First-principles data

| Crystal | Symmetry | Case | Method | Remark | Result |
|---|---|---|---|---|---|
| the gas-phase dissociative ionization e⁻ + Mn(CF3)(CO)5 → Mn(CF3)(CO)4⁺ + CO + 2 e⁻ | - | - | B2GP-PLYP-D3(BJ)//ωB97X-D3(BJ) | not checked against measurements; the double hybrid and the other functionals disagree; a ground state's spin is unsure | minimum energy thermochemically required for the reaction at 0 K 11.26 eV |
| breaking of the Si-N bond in a cluster model of SiCN, Si(CH3)(NH2)2-NHSiH3, on reaction with H2PO4⁻ in the aqueous phase | - | 3 additional explicit water molecules, 1 M etchant, associative mechanism | r2SCAN-D4/SMD//B3LYP-D4 | this method missed its lab check | relative Gibbs energy of the post-reaction complex (25 °C, separated reactants as zero) -67.1 kJ mol⁻¹ |
| CO2(ads) → CO(ads) + O(ads) on tetragonal MoSi2(112) (Si termination, O precoverage 7.3 nm⁻²) | - | slab area 1.24 × 10⁻¹⁴ cm² per cell | r2SCAN+rVV10//rev-vdW-DF2 | the same calculation in rev-vdW-DF2 missed its lab check on clean surfaces' barriers; the layer has a lower arrangement that the search missed; the surface itself rearranges; counts from the reactant's rearranged layer; the top may be too high, as its layer is in a higher form than the reactant's; may include a further rebuilding of the surface; any barrier to entering the layer is left out; only an estimate, as no saddle converged | transition-state energy relative to the gas-phase reactant 0.06 eV |
| amorphous In-Ga-Zn oxide (In:Ga:Zn = 1:3:6) | - | In atom (with a share of the trapped electrons; neighbours O at 2.06, 2.13 and 2.15 Å; nearest metal In at 2.84 Å; 3.14 Å from the defect) at interstitial H (charge -1; as a hydroxyl; nearest metals Zn at 2.5 Å, Zn at 2.6 Å, In at 2.7 Å, In at 2.8 Å and In at 3.1 Å) | LAK on r2SCAN geometries | such values missed their lab check, which had only other elements; a learned potential made the glass; metals trap two of the electrons, and in HSE06 such forms are almost never as stable as charge +1 | nuclear quadrupole interaction constant C_Q(¹¹⁵In) 326 MHz; electric field gradient asymmetry parameter 0.19 |
| Si(100)-(2×1) surface with all dimers doubly occupied by F (one per dimer atom) | - | one impact of a neutral 15 eV Ar atom, 0° incidence, aimed 0.1 Å from the midpoint of the widest opening between the uppermost atoms, line of flight 1.89 Å from a Si atom lying 1.2 Å beneath the top and 0.15 Å from another Si atom lying 2.5 Å beneath the top, T_slab = 0 K, at the force maximum on the projectile | RPBE on r2SCAN geometries | not checked against measurements; one trajectory, not a mean | potential energy change ΔE_pot from the resting slab and far-off projectile 9.38 eV |
| In-Ga-Zn oxide (amorphous, 2:1:3 metal atomic ratio) | - | In atom (bonded to 6 O; 3.69 Å from the defect) at an O vacancy holding two H (charge 0; as two H on metals; the missing O was bonded to 3 In and 1 Zn; nearest metals In at 2.0 Å, In at 2.1 Å, Zn at 2.5 Å, In at 2.6 Å and Zn at 3.2 Å) | HSE06 on r2SCAN geometries | such values missed their lab check, which had only other elements; a learned potential made the glass; the sign means little, as η is near 1 | nuclear quadrupole interaction constant C_Q(¹¹⁵In) -193 MHz |
| MgO | Fm-3m | Pt on Mg's site, charge -2, atom: O with 4 Mg at 1.90 to 2.13 Å and 1 Pt at 2.03 Å, 2.0 Å from the defect | r2SCAN ΔSCF | such values missed their lab check | change in oxygen 1s binding energy from its perfect-crystal value -1.37 eV; O 1s initial-state CLS vs. defect-free bulk -1.03 eV; screening contribution to the O 1s binding-energy shift with respect to the pristine crystal -0.34 eV |
| elementary step TiBr4(ads) + SiI3(ads) → TiBr3(ads) + SiBrI3(ads) on Si-terminated C49 TiSi2(021) (a < c < b axis setting) | - | - | harmonic transition-state theory on optB88-vdW//rev-vdW-DF2 | the same calculation in rev-vdW-DF2 missed its lab check on barriers; an adsorbed state has a lower form, perhaps behind a barrier; the surface itself rearranges; an adsorbate has partly split; close to its periodic image, so may depend on the cell's size; only an estimate, as no saddle converged; further bonds break past the saddle | log10 of the forward rate constant in s⁻¹ at 200 °C, per site at unit coverages 2.6; log10 of the forward rate constant in s⁻¹ at 300 °C, per site at unit coverages 4.3; log10 of the forward rate constant in s⁻¹ at 400 °C, per site at unit coverages 5.4 |